Simulation summary

Calculations on randomly placed Ar atoms on Co sites in CoSi2 (Fm-3m) (5.8 per 100 lattice sites, or 17% of the Co sites) with LDA on PBEsol geometries (remark: the lattice partly rebuilt itself on relaxing; a cell changed shape, which a film might not allow) yield a N(EF) of 0.28 states/(eV atom).